monoclinic HfO2 in P21/c, Ni on Hf's site, net spin 2 μB at charge +2 and 1 μB at charge +1 by HISS (remark: the same atoms are lower as another defect; such values missed their lab check) => vertical PL energy, conduction band electron captured by the defect at q = +2 4.41 eV